rhombohedral C2 Ta1 V1 W1 in No. 160 / PET-OMat-S (machine-learned potential) / lowest optical phonon at the zone centre (negative if imaginary) 88.69 cm⁻¹
rhombohedral Mg1 O2 Zn1 in No. 160, biaxial ε∥ = +0.75%, (0001) plane / GGA-PBEsol / lowest optical phonon at the zone centre (negative if imaginary) 117.5 cm⁻¹